Calculated properties

Formula; Space group; System; Theory; Remark; Result
B solute atom in the Σ9 (221)/[1-10] symmetric tilt GB of face-centred cubic Rh; -; 1 solute atom per 0.87 nm²; DFT-r2SCAN; "only its sign was checked against measurements; the host has moments that may be an artifact"; "change in ideal work of separation per segregant atom, Rice-Wang thermodynamic model, segregant at its most favourable site on either fracture surface (negative if embrittling) 0.46 eV; change in ideal work of separation per area, solute in its most stable free-surface site on either side 0.09 J m-2"
gaseous SeH(vinyl); -; name: hydrido(vinyl)selenium; ωB97M-V without VV10//ωB97X-D3(BJ); not checked against measurements; orientationally averaged static electronic polarizability 8.28 Å³
SiHMe3 adsorbed on bare CoSi2(111), ending in a Si-Co-Si trilayer; -; coverage 0.91 per nm², intact; r2SCAN+rVV10; "not checked against measurements; at best metastable, as a reacted form is lower in r2SCAN+rVV10"; E_ads (negative for stable adsorption) -0.53 eV
H-covered Si(110); -; "reaction Ga(CH3)3(g) + H* → Ga(CH3)2* + CH4(g) (exchange with a surface group; the two bonds swap partners) at a surface Si atom, 1.25 nm² cell"; transition-state theory on r2SCAN+rVV10; not checked against measurements; "log10(k_f/s⁻¹) at 800 °C starting from the adsorbed pre-reaction complex 6.1; log10(k_f/s⁻¹) at 1000 °C starting from the adsorbed pre-reaction complex 7.0"
Hf0.5Zr0.5O2 in space group Pca2₁ (No. 29); -; biaxially strained (+1%) (111) film, one Hf16Zr16O64 special quasi-random supercell, monodomain state, direction 1 the long axis and direction 3 the polar axis, with P measured from fluorite; DFT-PBEsol; not checked against measurements; clamped-film piezoelectric coefficient d33,f along the film normal -1.64 pm/V
interstitial O in amorphous InGaZnO4 (cooled at 3 K/ps); -; at a site where it rests at charge 0 as a peroxide ion, with O bonded to Ga at 1.93 Å, Ga at 1.94 Å, and O bonded to In at 2.25 Å, Zn at 2.38 Å, Fermi level at the conduction band minimum, against ½O2; DFT-HSE06; "a learned potential made the glass; not checked against measurements, and a related check on crystals missed; a single hole may be bound too weakly; one site in one model"; E_f (q = -1) 0.49 eV
aluminum nitride (AlN); P63mc; substitutional Sn solute on the Al site at the (0001) growth fault (I1), q = +1; DFT-r2SCAN; -; "tin Bader net charge at the nearest site to the fault plane 2.04 e; distance between tin and its closest atom, for Sn on the site nearest the fault plane 2.029 Å; Bader charge on Sn in the bulk-like region far from the fault 2.06 e; nearest-neighbor distance of Sn far from the fault 2.029 Å"
Ru(0001)-(2×2) with 0.25 ML of O in hcp sites; -; "surface Ru atom (bonded to 9 Ru, and to 2 O of the adsorbate; 1.1 Å below the adsorbate-free surface's top heavy atom) beside reacted O2 (split into 2 × O (on Ru)), 0.99 nm⁻² coverage"; r2SCAN on r2SCAN+rVV10 geometries; other products may be lower; "Bader effective charge of ruthenium in the ground state 0.46 e; Bader charge on Ru in the core-hole state, including the charge of the hole 0.13 e"
Al3Li; Pm-3m; Al-Li divacancy; DFT-r2SCAN; "not checked against measurements; its lowest form is 2 × Li vacancy plus Li on Al's site"; complex binding energy (Li vacancy and Al vacancy, positive if bound) 0.00 eV
*SiClN(C(CH3)(NCH3))(CH3) → *Me-amd + *SiCl on CoSi(100) (Co/Si-term.); -; Me-amd: N,N'-dimethylacetamidinate; RPBE//rev-vdW-DF2; -; E_TS − E_IS, with the adsorbed reactant as initial state 0.01 eV
calcium-doped HfO2 in the polar Pca2_1 phase, Ca on 3.12% of cation sites with compensating V_O on 1.56% of O sites; -; stress-free cell, one SQS of composition Hf31CaO63, uniform +P to -P reversal, polar ↔ spacer layers; r2SCAN+rVV10; not checked against measurements; "end-point energy difference of the switching path (final minus initial) at fixed dopant arrangement 17.7 meV per formula unit; spontaneous polarization P_s (half the switched charge along c) 50.3 μC cm⁻²"
the reaction Mo(NH2)Br2* → Mo(NH)Br2* + H* on Mo/N-terminated β-Mo2N(001); -; -; optB88-vdW//rev-vdW-DF2; the same calculation in rev-vdW-DF2 missed its lab check; E_TS − E_IS, with the adsorbed reactant as initial state 1.51 eV
substitutional N at the O site in a-InGaZnO with In:Ga:Zn = 4:1:1; -; In–O bond distances of 2.11, 2.11 and 2.11 Å at this oxygen site before the defect is introduced; DFT-r2SCAN; "a learned potential made the glass; not checked against measurements, and a related check on crystals missed; a single hole may be bound too weakly; one site in one model; may include the glass's own relaxation"; defect correlation energy U_eff 0.70 eV
Al(Me-amd)Cl adsorbed on Al/Ir-terminated IrAl(110); -; Me-amd: N,N'-dimethylacetamidinate; rev-vdW-DF2; -; "Bader charge on the adsorbate (net) 0.53 e; work function change upon adsorption at one adsorbate per 1.02 nm² -0.95 eV; highest harmonic vibrational frequency of the adsorbate 3058 cm^-1"
β-Si3N4(0001) with 6.0 NH2 and 6.0 NH per nm²; -; "C atom (in C5H5Mg; bonded to H and 2 C; one of 3 alike) of the adsorbed product of the step N-H* + MgCp2 → N-Mg(C5H5)* + CpH, coverage 0.67 per nm²"; PBEsol ΔSCF on r2SCAN+rVV10 geometries; "its lab check passed, but had no case like this; the product may have lower forms"; carbon 1s ionisation energy referred to the adsorbate-free surface's vacuum level after calibration against a single measured line 287.74 eV
OH-terminated amorphous HfO2 (6.7 OH nm⁻²); -; "(cyclopentadienyl)tris(dimethylamido)hafnium adsorbed on a full inhibitor layer of isopropanol (bound by iPrOH + OH* → C3H7O* + H2O; 5.0 per nm²), less one molecule per cell,, 1.19 nm² surface unit cell, gas-phase pressure of 10 Pa"; transition-state theory on r2SCAN+rVV10; "not checked against measurements; one patch of a glass that a learned potential made; with estimated vibrations"; log10 of the equilibrium fractional coverage by the intact molecule at 250 °C, ignoring reactions -9.5
H atom transfer from adsorbed C2H6 to the Al-terminated Al3Ti(110) surface, leaving C2H5*; -; -; RPBE//rev-vdW-DF2; -; "E_TS − E_IS, with the adsorbed reactant as initial state 1.84 eV; transition-state energy relative to the gas-phase reactant 1.92 eV"
indium phosphide (InP); F-43m; pure shear stress on the (110) plane in the [001] direction; DFT-r2SCAN; not checked against measurements; engineering shear strain at peak shear stress 27.1 %
gas-phase dissociative ionization e⁻ + BF3(py) → BF2(py)⁺ + F + 2 e⁻; -; py: pyridine; B2GP-PLYP-D3(BJ)//ωB97X-D3(BJ); not checked against measurements; thermodynamic threshold energy at 0 K 11.68 eV
reaction Ni(Me-amd)2* → Ni(CH3NC(CH3)NCH2)(Me-amd)* + H* on Ni/Si-terminated NiSi(111); -; Me-amd: N,N'-dimethylacetamidinate; harmonic transition-state theory on RPBE//rev-vdW-DF2; -; "log10 k_f(200 °C) in s⁻¹ -1.2; log10 k_f(300 °C) in s⁻¹ 1.2; log10 k_f(400 °C) in s⁻¹ 2.9; log10 k_b (s⁻¹ per site, unit coverages) at 300 °C -9.5; log10 of the reaction probability per gas-surface collision at 300 °C -1.4"
gas-phase dissociative electron attachment e⁻ + MoCpF2 → MoF2 + Cp⁻; -; -; r2SCAN-D4//ωB97X-D3(BJ); "not checked against measurements; a ground state's spin is unsure"; thermodynamic threshold energy at 0 K 1.76 eV
alpha-quartz SiO2; P3221; P on Si's site next to a vacancy of Si, charge 0, spin 1/2, about C1 symmetry, nucleus: Si with 4 O at 1.60 to 1.61 Å, 4.16 Å from the atom with the most spin; DFT-HSE06; -; net spin within the atom's Voronoi cell 0.000 electrons
SrTiO3 crystallized in a perovskite lattice; -; (001) film clamped to the lattice of SrIrO3, space group Ima2; DFT-PBEsol; not checked against measurements; computed band-gap energy 2.15 eV
first transition state of the Si-N bond-breaking wet-etch reaction between aqueous NH3 and Si(OH)3-N(SiH3)2 (SiN_x cluster model); -; "3 further explicit waters, etchant at 1 mol/L, associative path; at this point: Si-N forms"; ωB97M-V/SMD//B3LYP-D4; -; "Si-N WBO (bond to leaving group) 0.46; q_IAO(central Si) 1.82 e; IAO partial charge of the leaving nitrogen atom -1.10 e; Wiberg bond index of the forming Si–N bond 0.13"
bare, unpassivated (100) TiN; -; "surface Ti atom (bonded to 5 N, and to O of the adsorbate; 0.1 Å below the adsorbate-free surface's top heavy atom; one of 4 alike) beside intact adsorbed Hf(OMe)4, 0.86 nm⁻² coverage"; RPBE ΔSCF on r2SCAN+rVV10 geometries; its lab check passed, but had no case like this; XPS chemical shift of Ti 2p3/2 from the substrate component 0.06 eV
GaN(10-10) with all Ga on-top sites singly occupied by OH and all N on-top sites by H; -; "band of the Ga-O stretch of OH bonded to Ga (mixed with the antisymmetric Ga-N stretch of NH bonded to three Ga; skeletal bend at NH bonded to three Ga; 6 modes per cell), 1.0 nm² supercell"; DFT-PBEsol; not checked against measurements; per-cell infrared absorption intensity for light polarized normal to the surface 110 km/mol
the gas-phase dissociative ionization e⁻ + HfOF2 → HfOF + F⁺ + 2 e⁻; -; -; ωB97M-V//ωB97X-D3(BJ); not checked against measurements; thermodynamic threshold energy at 0 K 23.82 eV
V_O defect in a stack of a-HfO2 sandwiched between Ru(0001) electrodes; -; interface 2, a-HfO2 side, 5.2 Å from the electrode's surface plane, site bonded to 3 Hf, 10.5×10¹³ /cm²; LAK; "one site in one model; includes a wider rearrangement of the stack; a lone defect's would differ; far spins add noise; not checked against measurements"; "E_form (E_F = electrode Fermi level, μ referenced to molecular O2) 4.84 eV; O scavenging energy with the electrode interior taking up this site's O interstitially (negative = energy gain) 5.93 eV; energy to move O from this site to the nearer interface (negative if favorable) 1.68 eV"
amorphous Pd78Cu6Si16 with one Pd atom replaced by Pb; -; mean across local environments, one per site; DFT-r2SCAN; a learned potential made the glass; "Bader effective charge of Pb, positive for electron loss 0.60 e; volume of the Bader basin of Pb 18.1 Å³; Pb magnetic moment 0.0 μB; separation of the lead atom from its closest neighbor 2.68 Å"
amorphous indium zinc oxide with an atomic In:Zn ratio of 1:5; -; "O atom (bonded to 4 Zn; 2.08 Å from the defect) at interstitial H (charge +1; as a hydroxyl; nearest metals Zn at 2.4 Å, Zn at 2.5 Å, Zn at 2.6 Å, Zn at 2.6 Å and Zn at 2.7 Å)"; LAK on r2SCAN geometries; "such values missed their lab check; a learned potential made the glass; includes a lasting rearrangement of the glass"; electric quadrupole coupling constant C_Q of the O-17 nucleus 2.45 MHz
free pair of neutral zirconium and mercury atoms; -; lowest-energy state found, with respect to the isolated atoms; scalar-relativistic Hartree-Fock; not checked against measurements; "potential energy of interaction with the atoms 2.4 Å apart 1.538 eV; potential energy of interaction with the atoms 2.6 Å apart 0.695 eV; potential energy of interaction with the atoms 2.8 Å apart 0.296 eV"
NH2 adsorbate on the Al/Co-terminated CoAl(110) facet; -; -; r2SCAN+rVV10//rev-vdW-DF2; "the same calculation in rev-vdW-DF2 missed its lab check; the slab's lower magnetic state isn't used"; E_f (vs. NH3(g), H2(g)) -0.73 eV